First-principles data

compound & case & method & remark & log10(reaction probability per collision from the gas) at 300 °C, site blocking by the layer ignored \\
\hline
reaction O2* → 2 O* on Ru(0001) precovered with 2.0 tmm per nm² & 1.02 nm² cell, tmm: trimethylenemethane & harmonic transition-state theory on RPBE//rev-vdW-DF2 & any barrier to entering the layer is left out; no saddle, as the path falls straight to the products & 0.0 \\
bond-breaking step N$_2$H$_4$* → NH$_2$NH* + hydrogen adatom on molybdenum (110) with a preadsorbed (CH$_3$)$_3$CN density of 1.7 nm⁻² & in-plane cell area 1.75 nm² & harmonic transition-state theory on RPBE//rev-vdW-DF2 & any barrier to entering the layer is left out & -2.3 \\